DFT results

transition-state theory on rev-vdW-DF2//r²SCAN+rVV10 predicts that the reaction [C6H6N]* + HfCp2Cl2 → Cl* + [C6H6N]Hf(C5H5)2Cl (HfCp2Cl2 = dichlorobis(cyclopentadienyl)hafnium) at a full inhibitor layer of aniline (bound by aniline → C6H6N* + ½ H2; 5.4 per nm²), less one molecule per cell, on clean Cu(111) (1.48 nm² cell, gas at 10 Pa) (remark: not checked against measurements; a surface atom is drawn up, over an unknown barrier; an inhibitor lifts off the surface, over an unknown barrier; an unconfirmed saddle; with estimated vibrations) has an Arrhenius activation energy at 250 °C, relative to the adsorbed state of 2.19 eV, a common logarithm of the forward reaction rate coefficient (per second, from the adsorbed state) at 250 °C of -8.5, a log10 of the rate constant of the reverse reaction in s⁻¹ at 250 °C of 5.7 and a lg of the reactive collision probability at the surface at 250 °C of -21.5.

transition-state theory on optB88-vdW//r²SCAN+rVV10 predicts that the reaction HfCp(NMe2)3 → C11H22HfN3* + H* (by C-H scission; HfCp(NMe2)3 = (cyclopentadienyl)tris(dimethylamido)hafnium) at a full inhibitor layer of hexafluoroacetylacetone (enol) (bound by Hhfac → C5HO2F6* + ½ H2; 2.5 per nm²) on clean Ru(0001) (1.57 nm² cell, gas at 10 Pa) (remark: not checked against measurements; an unconfirmed saddle; the inhibitors move aside, over an unknown barrier; with estimated vibrations) has an Arrhenius activation energy at 250 °C, relative to the adsorbed state of 0.48 eV, a common logarithm of the forward reaction rate coefficient (per second, from the adsorbed state) at 250 °C of 3.7 and a lg of the reactive collision probability at the surface at 250 °C of -6.4.

transition-state theory on optB88-vdW//r²SCAN+rVV10 predicts that the reaction TiI4 → TiI3* + I* on clean TiN(100) (1.16 nm² cell, gas at 10 Pa) (remark: r2SCAN+rVV10 missed its lab check on sticking probabilities) has an Arrhenius activation energy at 250 °C, relative to the adsorbed state of 0.71 eV, a common logarithm of the forward reaction rate coefficient (per second, from the adsorbed state) at 250 °C of 6.2, a log10 of the rate constant of the reverse reaction in s⁻¹ at 250 °C of 11.8 and a log10 of the site-normalized forward reaction rate in s⁻¹ at 250 °C, treating the reaction as irreversible of 4.0.

transition-state theory on r²SCAN+rVV10 gives the reaction HfCl4 → HfCl3* + Cl* on wurtzite CoO(0001) with 5.7 bridging OH per nm² (a model of cobalt's native oxide) (1.40 nm² cell, gas at 10 Pa) (remark: this method missed its lab check on sticking probabilities; includes a rearrangement of the surface) an Arrhenius activation energy at 250 °C, relative to the adsorbed state of 0.27 eV, a log10 A (s⁻¹), reaction from the adsorbed state, 250 °C of 12.3 and a common logarithm of the forward reaction rate coefficient (per second, from the adsorbed state) at 250 °C of 9.7.

transition-state theory on ωB97M-V//r²SCAN+rVV10 gives the reaction MoF6 → MoF5* + F* (with one of the surface's OH pulled off it and onto the Mo, so that the unit has no bond to the surface) on amorphous MoO3 with 4.1 × 10¹⁴ OH/cm² (model of Mo native oxide) (1.46 nm² cell, gas at 10 Pa) (remark: r2SCAN+rVV10 missed its lab check on sticking probabilities; from a constrained structure, not a true saddle; one patch of a glass that a learned potential made; with estimated vibrations) an Arrhenius activation energy at 250 °C, relative to the adsorbed state of 0.29 eV, a common logarithm of the forward reaction rate coefficient (per second, from the adsorbed state) at 250 °C of 11.3 and a log10 of the site-normalized forward reaction rate in s⁻¹ at 250 °C, treating the reaction as irreversible of -0.6.

transition-state theory on rev-vdW-DF2//r²SCAN+rVV10 gives the reaction Hf(NMe2)4 → HfC8H24N4(H)* (in which the surface's O-H bond parts, with what it took from the surface in brackets; Hf(NMe2)4 = tetrakis(dimethylamido)hafnium) at a full inhibitor layer of hexanethiol (bound by HexSH + OH* → C6H13S* + H2O; 4.2 per nm²), less one molecule per cell, on amorphous HfO2 with 6.7 OH per nm² (1.19 nm² cell, gas at 10 Pa) (remark: not checked against measurements; from a constrained structure, not a true saddle; one patch of a glass that a learned potential made; the reference layer relaxed to a lower form; the top may be a constrained point on the way into the layer; with estimated vibrations) an Arrhenius activation energy at 250 °C, relative to the adsorbed state of 0.43 eV, a common logarithm of the forward reaction rate coefficient (per second, from the adsorbed state) at 250 °C of 7.9, a log10 of the rate constant of the reverse reaction in s⁻¹ at 250 °C of 12.7 and a log10 of the site-normalized forward reaction rate in s⁻¹ at 250 °C, treating the reaction as irreversible of -2.2.

transition-state theory on optB88-vdW//r²SCAN+rVV10 predicts that the reaction O-H* + Hf(NMe2)4 → O-Hf(NMe2)3* + HNMe2 (Hf(NMe2)4 = tetrakis(dimethylamido)hafnium) at a full inhibitor layer of acetylacetone (enol) (bound by Hacac + OH* → C5H7O2* + H2O; 3.6 per nm²), less one molecule per cell, on amorphous Al2O3 surface with an OH density of 7.2 nm⁻² (1.11 nm² cell, gas at 10 Pa) (remark: not checked against measurements; an unconfirmed saddle; one patch of a glass that a learned potential made; the slab has a lower form; with estimated vibrations) has an Arrhenius activation energy at 250 °C, relative to the adsorbed state of 1.40 eV, a common logarithm of the forward reaction rate coefficient (per second, from the adsorbed state) at 250 °C of -6.0, a log10 of the rate constant of the reverse reaction in s⁻¹ at 250 °C of 11.3 and a lg of the reactive collision probability at the surface at 250 °C of -15.8.

transition-state theory on rev-vdW-DF2//r²SCAN+rVV10 predicts that the reaction O-H* + Ru(tmm)(CO)3 → O-Ru(CO)3(tmm·H)* (Ru(tmm)(CO)3 = tricarbonyl(trimethylenemethane)ruthenium) on OH-terminated disordered RuO2 layer on Ru(0001) at 3.8 OH/nm², modelling native ruthenium oxide (1.57 nm² cell, gas at 10 Pa) (remark: this method missed its lab check on sticking probabilities; a lower path may exist; includes a change of the surface's moments; its electronic state is in doubt; one patch of a glass that a learned potential made; the adsorbed molecule has a nearly broken bond) has an Arrhenius activation energy at 250 °C, relative to the adsorbed state of 0.66 eV, a common logarithm of the forward reaction rate coefficient (per second, from the adsorbed state) at 250 °C of 8.1 and a log10 of the site-normalized forward reaction rate in s⁻¹ at 250 °C, treating the reaction as irreversible of -2.5.

transition-state theory on rev-vdW-DF2//r²SCAN+rVV10 predicts that the reaction SiMe2(NMe2)2 → C6H17N2Si* + H* (by C-H scission; SiMe2(NMe2)2 = bis(dimethylamino)dimethylsilane) on bare C54-TiSi2(001) (1.57 nm² cell, gas at 10 Pa) (remark: this method missed its lab check on sticking probabilities; the slab has a lower form) has an Arrhenius activation energy at 250 °C, relative to the adsorbed state of 0.73 eV, a common logarithm of the forward reaction rate coefficient (per second, from the adsorbed state) at 250 °C of 5.0 and a lg of the reactive collision probability at the surface at 250 °C of -3.8.

transition-state theory on r²SCAN+rVV10 gives the reaction N-H* + HfCl4 → N-HfCl3* + HCl at a full inhibitor layer of CF3COOH (bound by CF3COOH + NH2* → C2O2F3* + NH3; 3.4 per nm²), less one molecule per cell, on amorphous Si3N4 surface with 4.3 NH2 nm⁻² and 4.3 NH nm⁻² (1.16 nm² cell, gas at 10 Pa) (remark: not checked against measurements; its edge-sharing tetrahedra may be unusually reactive; one patch of a glass that a learned potential made; the slab has a lower form; with estimated vibrations) an Arrhenius activation energy at 250 °C, relative to the adsorbed state of 0.88 eV, a log10 A (s⁻¹), reaction from the adsorbed state, 250 °C of 13.1, a common logarithm of the forward reaction rate coefficient (per second, from the adsorbed state) at 250 °C of 4.6, a log10 of the rate constant of the reverse reaction in s⁻¹ at 250 °C of 11.3, an Arrhenius activation energy for desorption of the gaseous product at 250 °C of 0.34 eV and a log10 A (s⁻¹) for desorption of the gaseous product at 250 °C of 15.8.

transition-state theory on rev-vdW-DF2//r²SCAN+rVV10 predicts that the reaction O-H* + HfCp(NMe2)3 → O-Hf(C5H5)(NMe2)2* + HNMe2 (HfCp(NMe2)3 = (cyclopentadienyl)tris(dimethylamido)hafnium) at a full inhibitor layer of (dimethylamino)trimethylsilane (bound by SiMe3(NMe2) + H* → SiC3H9* + C2H7N; 2.8 per nm²), less one molecule per cell, on amorphous SiO2 surface with an OH density of 4.1 nm⁻² (1.45 nm² cell, gas at 10 Pa) (remark: not checked against measurements; one patch of a glass that a learned potential made; the slab has a lower form; with estimated vibrations) has an Arrhenius activation energy at 250 °C, relative to the adsorbed state of 0.20 eV, a common logarithm of the forward reaction rate coefficient (per second, from the adsorbed state) at 250 °C of 9.5, a log10 of the rate constant of the reverse reaction in s⁻¹ at 250 °C of 12.2 and a lg of the reactive collision probability at the surface at 250 °C of -4.0.

transition-state theory on HSE06-D3(BJ)//r²SCAN+rVV10 gives the reaction O-H* + HfCl4 → O-HfCl3* + HCl at a full inhibitor layer of bis(dimethylamino)dimethylsilane (bound by SiMe2(NMe2)2 + H* → SiC4H12N* + C2H7N; 1.4 per nm²) on Cu2O(100) model of the Cu native oxide, with 5.6 bridging OH sites per nm² (1.43 nm² cell, gas at 10 Pa) (remark: not checked against measurements; with estimated vibrations) an Arrhenius activation energy at 250 °C, relative to the adsorbed state of 1.12 eV, a common logarithm of the forward reaction rate coefficient (per second, from the adsorbed state) at 250 °C of 2.3, a log10 of the rate constant of the reverse reaction in s⁻¹ at 250 °C of 11.3 and a lg of the reactive collision probability at the surface at 250 °C of 0.0.